Simulation summary

DD-PBE0 on HSE06 geometries gives N on the O site (N(O)) in bixbyite indium oxide (Ia-3) (charge +2, spin 1/2, about C1 symmetry, nucleus: In with 5 O at 2.14 to 2.19 Å and 1 N at 2.29 Å, 2.29 Å from the atom with the most spin) (remark: the isotropic part lacks core polarization) a ¹¹⁵In isotropic hyperfine constant of -102 MHz and a ¹¹⁵In dipolar hyperfine coupling T (A∥ = A_iso + 2T) of 2.53 MHz.